fluorinated w-ZnO(10-10), 11.9 F nm⁻², surface Zn atom (bonded to 2 F and 2 O, and to Cl of the adsorbate; 1.3 Å below the adsorbate-free surface's top heavy atom) beside reacted TiCl4 (split into Cl3Ti (on F, O and Zn) and Cl (on Zn)), coverage = 0.75/nm2 / PBEsol ΔSCF on r²SCAN+rVV10 geometries (remark: its lab check passed, but had no case like this; the surface is metastable, as it has a lower form; its calibration, in a metal, may not carry over; other products may be lower) / core-level Zn 2p3/2 binding energy (from the vacuum level of the adsorbate-free surface, calibrated to one measured line) 1028.28 eV